formula	symmetry	functional	result
C12H16N4O6S	P2_1	r2SCAN+rVV10	avg. Bader vol. (C) 7.0 Å3; avg. Bader vol. (H) 4.6 Å3; avg. Bader vol. (O) 16.2 Å3; avg. Bader vol. (N) 13.8 Å3; avg. Bader vol. (S) 24.5 Å3
LaNi2Zn10	Fmmm	r2SCAN meta-GGA	avg. Bader vol. (La) 21.1 Å3; avg. Bader vol. (Ni) 13.3 Å3; avg. Bader vol. (Zn) 14.8 Å3
CrMnV2	P4/mmm	r2SCAN meta-GGA	avg. Bader vol. (V) 11.2 Å3; avg. Bader vol. (Cr) 13.8 Å3; avg. Bader vol. (Mn) 14.6 Å3
Cr2NaO8Pm	I-4m2	r2SCAN meta-GGA	avg. Bader vol. (Na) 8.1 Å3; avg. Bader vol. (Pm) 15.5 Å3; avg. Bader vol. (Cr) 7.0 Å3; avg. Bader vol. (O) 16.1 Å3
Cs3F5OTi	I4mm	r2SCAN meta-GGA	avg. Bader vol. (Cs) 35.5 Å3; avg. Bader vol. (Ti) 6.8 Å3; avg. Bader vol. (O) 18.5 Å3; avg. Bader vol. (F) 16.2 Å3
CuLi4Pu3S8	R-3m	r2SCAN meta-GGA	avg. Bader vol. (Li) 3.9 Å3; avg. Bader vol. (Cu) 12.8 Å3; avg. Bader vol. (Pu) 18.9 Å3; avg. Bader vol. (S) 29.1 Å3
Ag3Cl8Np	R-3m	r2SCAN+rVV10	avg. Bader vol. (Ag) 18.5 Å3; avg. Bader vol. (Np) 18.0 Å3; avg. Bader vol. (Cl) 28.5 Å3
scandium(III) sulfide (Sc2S3)	P-3m1	r2SCAN+rVV10	avg. Bader vol. (Sc) 10.2 Å3; avg. Bader vol. (S) 29.1 Å3
PtSi2Zr	Cmcm	r2SCAN meta-GGA	avg. Bader vol. (Zr) 14.5 Å3; avg. Bader vol. (Pt) 25.2 Å3; avg. Bader vol. (Si) 13.0 Å3
Cu6MnS8Ta	P-4m2	r2SCAN meta-GGA	avg. Bader vol. (Cu) 13.8 Å3; avg. Bader vol. (Mn) 9.7 Å3; avg. Bader vol. (Ta) 12.9 Å3; avg. Bader vol. (S) 27.2 Å3
LaRuZn2	P2_1/m	r2SCAN meta-GGA	avg. Bader vol. (La) 21.6 Å3; avg. Bader vol. (Ru) 21.2 Å3; avg. Bader vol. (Zn) 16.9 Å3
BaIn4Sr	P-6m2	r2SCAN meta-GGA	avg. Bader vol. (Ba) 28.9 Å3; avg. Bader vol. (Sr) 21.1 Å3; avg. Bader vol. (In) 34.8 Å3
Ag4GaLa5	P4/mmm	r2SCAN meta-GGA	avg. Bader vol. (La) 25.0 Å3; avg. Bader vol. (Ag) 30.4 Å3; avg. Bader vol. (Ga) 29.6 Å3
CaCoF4	I4/mcm	r2SCAN+U	avg. Bader vol. (Ca) 10.9 Å3; avg. Bader vol. (Co) 10.2 Å3; avg. Bader vol. (F) 13.2 Å3
CoPtScSn	F-43m	r2SCAN meta-GGA	avg. Bader vol. (Sc) 10.1 Å3; avg. Bader vol. (Co) 14.7 Å3; avg. Bader vol. (Pt) 23.4 Å3; avg. Bader vol. (Sn) 18.3 Å3
Y2V4Si3C3	C2/c	r2SCAN meta-GGA	avg. Bader vol. (Y) 13.6 Å3; avg. Bader vol. (V) 9.5 Å3; avg. Bader vol. (Si) 19.3 Å3; avg. Bader vol. (C) 11.9 Å3
H4LaN12P6	Aem2	r2SCAN meta-GGA	avg. Bader vol. (La) 25.2 Å3; avg. Bader vol. (P) 3.4 Å3; avg. Bader vol. (N) 15.8 Å3; avg. Bader vol. (H) 3.0 Å3
Bi3Ca3Ga	Pnma	r2SCAN+rVV10	avg. Bader vol. (Ca) 15.7 Å3; avg. Bader vol. (Ga) 22.0 Å3; avg. Bader vol. (Bi) 48.7 Å3
Ba4I4Pt	C2/m	r2SCAN+rVV10	avg. Bader vol. (Ba) 30.4 Å3; avg. Bader vol. (Pt) 47.3 Å3; avg. Bader vol. (I) 55.7 Å3
Ir2LaP2	I4/mmm	r2SCAN meta-GGA	avg. Bader vol. (La) 19.6 Å3; avg. Bader vol. (Ir) 19.5 Å3; avg. Bader vol. (P) 14.9 Å3
SrY3In4	P4/mmm	r2SCAN meta-GGA	avg. Bader vol. (Sr) 19.6 Å3; avg. Bader vol. (Y) 19.2 Å3; avg. Bader vol. (In) 36.5 Å3
C11H9F2NO3	P2_1	r2SCAN+rVV10	avg. Bader vol. (C) 8.6 Å3; avg. Bader vol. (H) 5.5 Å3; avg. Bader vol. (O) 17.6 Å3; avg. Bader vol. (N) 11.1 Å3; avg. Bader vol. (F) 15.8 Å3
La6CuAl	I4/mmm	r2SCAN meta-GGA	avg. Bader vol. (La) 33.3 Å3; avg. Bader vol. (Cu) 27.4 Å3; avg. Bader vol. (Al) 31.9 Å3
Rb3CeSc3Se8	R-3m	r2SCAN+rVV10	avg. Bader vol. (Rb) 28.3 Å3; avg. Bader vol. (Ce) 19.2 Å3; avg. Bader vol. (Sc) 10.9 Å3; avg. Bader vol. (Se) 36.7 Å3